Calculated properties

* TaNiSi in R-3m, (10-11) surface, 6.6 Å film: HSEsol average DOS within approximately ±0.2 eV of the Fermi level 0.577 states/eV per atom
* Pt5S2Se3Te5 in P3m1: r2SCAN+D3(BJ) a 3.873 Å, c 25.15 Å